Computed values

Q: What does optB88-vdW give for a slab model of the (110) surface of Pd3In2Sb (slab thickness of about 12 Å, surface indexed in the ordered cell)?
A: The theoretical bandgap is 0.00 eV.

Task: estimate the DFT-PBEsol result for Ba2Mg17 in R-3m.
Answer: D(E) averaged from about 0.4 eV below to about 0.4 eV above EF 0.507 states/eV per atom